{"formula": "TiSnGe4O12", "sg": "C2", "xc": "SevenNet-l3i5 (machine-learned potential)", "bulk modulus [GPa]": 80}
{"formula": "Bi4S3Se3", "sg": "Pm", "case": "substitutional lead impurity at the bismuth site (site 7 of 8), 1-in-16 replacement", "xc": "rVV10", "a [angstrom]": 11.44, "unit-cell edge length b [angstrom]": 4.130, "c [angstrom]": 11.79, "average nearest-neighbor distance at the 7-coordinate dopant site [angstrom]": 3.095, "per-atom volume change ΔV/V_0 [%]": 0.199}
{"formula": "AgLiCs2Cl4", "sg": "P4mm", "xc": "GGA-PBEsol", "bulk modulus [GPa]": 20}
{"formula": "MoW2TeS3Se2", "case": "2D sheet", "xc": "r²SCAN", "remark": "doubtful", "hole effective mass (harmonic mean over directions) [m_e]": 0.504}
{"formula": "alpha-cristobalite SiO2(001) surface", "case": "d_slab = 5.3 Å", "xc": "GGA-PBEsol", "EA [eV]": 4.4, "lab value": "SiO2 (amorphous): electron affinity = 0.9 eV (300 K, approximate)"}
{"formula": "Al2SeS", "sg": "R3m", "case": "sheet, 3 layers", "xc": "r2SCAN+D4", "EA [eV]": 4.1}
{"formula": "GaAl", "sg": "R-3m", "xc": "rSCAN", "calculated bandgap [eV]": 0.0}
{"formula": "TiZr2HfO8", "sg": "Amm2", "xc": "r²SCAN", "calculated bandgap [eV]": 3.2}
{"formula": "NiPS4", "sg": "C2/m", "case": "sheet, 1 layer", "xc": "HSE", "maximum atom-resolved spin moment [μ_B]": 1.060}
{"formula": "GaAl2Sc3N6", "sg": "C2/m", "xc": "r2SCAN0", "calculated bandgap [eV]": 3.3}
{"formula": "IrSi", "sg": "P213", "case": "neutral Ir-on-Si antisite, 32-atom cell, Ir-rich", "xc": "GGA-PBEsol", "remark": "doubtful", "formation enthalpy [eV]": 1.6}
{"formula": "ZnMg3TeSe3", "sg": "Imma", "xc": "optB88-vdW", "remark": "doubtful: it includes the strain energy of another functional's geometry", "mixing enthalpy with respect to Cmmm Mg3ZnTe4 and Cmmm Mg3ZnSe4 [meV per atom]": 25.27}